Formula	Case	Theory	Remark	¹⁷O QCC (C_Q) [MHz]	EFG asymmetry parameter η
low-density non-crystalline InGaZnO4 (mass density 4.75 g/cm³)	O atom (bonded to 2 In and 2 Zn; 2.95 Å from the defect) at an O vacancy holding one H (charge -1; as H on metal; the missing O was bonded to 2 In, 1 Ga and 1 Zn; nearest metals Ga at 1.7 Å, Zn at 2.6 Å, In at 2.6 Å, In at 3.0 Å and Zn at 3.4 Å)	r2SCAN	such values missed their lab check; a learned potential made the glass; it may ionize in a larger cell; metals trap two of the electrons, and in HSE06 such forms are almost never as stable as charge +1; includes a lasting rearrangement of the glass	2.48	0.43